{"formula": "BaRhPt₂Ga₄ (101̄0) surface", "sg": "No. 166", "case": "3.7 Å film", "xc": "r²SCAN+SOC", "remark": "doubtful: it includes the strain energy of another functional's geometry", "surface energy [J/m²]": 1.14}
{"formula": "Ba3Ca", "sg": "P4/mmm", "case": "(110) surface, 13.5 Å film", "xc": "r²SCAN+SOC", "surface energy [J/m²]": 0.36}
{"formula": "TiNbPdZn (110) surface", "sg": "No. 99", "case": "7.9 Å film", "xc": "vdW-DF-cx", "remark": "doubtful: it includes the strain energy of another functional's geometry", "surface energy [J/m²]": 2.19}
{"formula": "MnNi₂Zn (100) surface", "sg": "No. 139", "case": "7.5 Å film", "xc": "PET-OMat-S (machine-learned potential)", "surface energy [J/m²]": 1.89}
{"formula": "Li₂CaAg₂As₂ (101̄1) surface", "sg": "No. 166", "case": "3.7 Å film", "xc": "PET-OMat-S (machine-learned potential)", "surface energy [J/m²]": 0.80}
{"formula": "hexagonal C40 titanium disilicide (0001) surface", "case": "4.4 Å film", "xc": "HSE03", "remark": "doubtful: it includes the strain energy of another functional's geometry", "surface energy [J/m²]": 1.97}
{"formula": "Hf₂Zr₃C₅ (100) surface", "sg": "No. 12", "case": "9.5 Å film", "xc": "HSE06", "remark": "doubtful: it includes the strain energy of another functional's geometry", "surface energy [J/m²]": 4.09}
{"formula": "Ti₄C₂SbP (112̄0) surface", "sg": "No. 187", "case": "4.8 Å film", "xc": "PBEsol", "surface energy [J/m²]": 2.29}